Calculated properties

compound & case & method & remark & transition level below conduction band (+1/-1) [eV] \\
\hline
O-site N dopant in a-InGaZnO$_{4}$ & parent site O, CN = 4: Ga (2.02 Å), In (2.11, 2.16, 2.29 Å) & HSE & a learned potential made the glass; not checked against measurements, and a related check on crystals missed; the RPA puts such levels lower in energy; one site in one model; includes a lasting rearrangement of the glass & 0.95 \\